Calculated properties

According to r2SCAN, a neutral Ge-on-Si antisite (site 6 of 6) in Sn3Ge7Si6 (Cm) (48-atom cell, from the pure elements) has a formation energy E_f of -0.08 eV.